Calculated properties

## orthorhombic S10Se2 [Pnnm]
r²SCAN+rVV10 results
average volume per atom: 26 Å^3/atom

## hexagonal CaPd2Tl [P63/mmc]
PBE results
ρ: 8.91 g/cc
energy relative to the most stable decomposition products: 48 meV per atom
cohesive energy (E_coh): 3.31 eV/atom
electronic density of states at the Fermi level N(E_F): 0.46 per eV per atom

## Cd3GaSb3 [P21/c]
r²SCAN+rVV10 results
average volume per atom: 29 Å^3/atom

## trigonal H2O3Sr4 [P-3m1], nonmagnetic calculation
PBE results
ρ: 4.20 g/cc
cohesive energy (E_coh): 4.18 eV/atom